Calculated properties

[DFT (LDA)] tetragonal Pd2PtAl (space group P4/mmm): lowest Γ-point phonon frequency excluding acoustic modes (imaginary reported as negative) = 107.9 1/cm
[PET-OMAD-S (machine-learned potential)] monoclinic Nb3Mo5 (space group C2): atomic volume = 16 Å3/atom
[DFT-HSE06] orthorhombic BaSc2Te4 (space group Cccm): mass per unit volume = 4.436 g cm⁻³, nearest-neighbor distance averaged over all atoms = 2.910 Å, lattice parameter a = 7.376 Å, length of lattice vector b = 12.22 Å, cell length c = 12.25 Å, average Sc-site bond length (4 nearest neighbors) = 2.800 Å
[DFT-r2SCAN] tetragonal ZrNbCN (space group P4/mmm): average DOS within approximately ±0.2 eV of the Fermi level = 0.363 states/eV per atom, mean carrier speed at the Fermi energy = 7.820 10⁵ m/s, Voigt–Reuss–Hill shear modulus = 180.2 GPa, Hill-averaged Young's modulus = 445.7 GPa, single-crystal elastic constant C11 = 533.9 GPa, single-crystal elastic constant C12 = 219.2 GPa